the gas-phase dissociative ionization e⁻ + ZrCpF → ZrCp⁺ + F + 2 e⁻ / ωB97M-V//ωB97X-D3(BJ) (remark: not checked against measurements) / thermodynamic threshold energy at 0 K 12.28 eV
elementary step CH2CHCHCH2* + O* → CH2CHCHCH* + OH* on Ru(0001) / harmonic transition-state theory on optB88-vdW//rev-vdW-DF2 (remark: the same calculation in rev-vdW-DF2 missed its lab check on barriers) / common logarithm of the rate constant of the forward reaction in s⁻¹ per site, at 200 °C and unit coverages -1.5 / common logarithm of the rate constant of the forward reaction in s⁻¹ per site, at 300 °C and unit coverages 1.1 / common logarithm of the rate constant of the forward reaction in s⁻¹ per site, at 400 °C and unit coverages 2.9 / log₁₀(k_−1/s⁻¹), reverse step, per site with θ = 1 for each reacting adsorbate, T = 300 °C 4.3